First-principles data

ScNbCo4 in F-43m, neutral Sc vacancy, 24-atom cell, from the pure elements by DFT-r2SCAN → formation enthalpy 2.36 eV
ordered In0.75Al0.25As in P3m1, #156, neutral In-on-Al antisite defect, pure-element reservoirs, 32-atom supercell by optB86b-vdW (remark: doubtful: it includes the strain energy of another functional's geometry) → formation enthalpy 0.52 eV
F6 Hg1 K1 Li1 in P312, #149, neutral He interstitial, pure-element reservoirs, 27-atom supercell by DFT-HSE06 (remark: doubtful: it includes the strain energy of another functional's geometry) → formation enthalpy 0.18 eV
As1 S1 U1 in P4/nmm, #129, neutral As vacancy, pure-element reservoirs, 24-atom supercell by DFT-HSE06 (remark: doubtful: it includes the strain energy of another functional's geometry) → formation enthalpy 1.45 eV
Co3 Mo1 Rh3 Ta1 in P-6m2, #187, neutral Co vacancy, pure-element reservoirs, 24-atom supercell by r2SCAN+rVV10 → formation enthalpy 1.86 eV
Hg3 S4 Te4 Zn5 in Pm, #6, neutral Hg vacancy (next to 4 S), pure-element reservoirs, 32-atom supercell by MS-PBEl (remark: doubtful: it includes the strain energy of another functional's geometry) → formation enthalpy 1.41 eV
Ge3STe2 in P1, neutral Te vacancy (site 2 of 4), 48-atom cell, from the pure elements by SevenNet-0 (machine-learned potential) → formation enthalpy 0.77 eV
Ga4 Mg1 V2 in I4/mmm, #139, neutral Mg vacancy, pure-element reservoirs, 28-atom supercell by vdW-DF (remark: doubtful: it includes the strain energy of another functional's geometry) → formation enthalpy -0.40 eV
Ag2 Ca1 Ga2 in P4/nmm, #129, neutral N interstitial, pure-element reservoirs, 30-atom supercell by DFT-PBEsol → formation enthalpy 0.41 eV
Ca1 Mg4 Sn3 in P4/mmm, #123, neutral Ca-on-Sn antisite defect (8-fold site), pure-element reservoirs, 32-atom supercell by DFT-r2SCAN → formation enthalpy 3.82 eV
Na2BeGeAs2 in P3m1, neutral Ge interstitial, 54-atom cell, from the pure elements by DFT-PBEsol → formation enthalpy 2.15 eV
Hf4TiSe10 in P-3m1, neutral Se vacancy (site 5 of 5), 45-atom cell, from the pure elements by GAM (remark: doubtful: it includes the strain energy of another functional's geometry) → formation enthalpy 2.49 eV
Hf3S4Te2 in P3m1, neutral Hf vacancy (site 1 of 3), 36-atom cell, from the pure elements by HSE06+D3(BJ) (remark: doubtful: it includes the strain energy of another functional's geometry) → formation enthalpy 5.33 eV
Hf1 Pt1 S2 Se2 in P-3m1, #164, neutral Pt-on-S antisite defect, pure-element reservoirs, 24-atom supercell by PET-OMat-S (machine-learned potential) (remark: doubtful: it includes the strain energy of another functional's geometry) → formation enthalpy 1.66 eV
Ca3Au4Zn7 in P-1, neutral Zn vacancy (next to 4 Au, 4 Ca and 3 Zn), 28-atom cell, from the pure elements by DFT-HSE06 (remark: doubtful: it includes the strain energy of another functional's geometry) → formation enthalpy 0.63 eV
Hf10 In3 Sb3 in P-62m, #189, neutral C interstitial, pure-element reservoirs, 32-atom supercell by r2SCAN+rVV10 → formation enthalpy -2.81 eV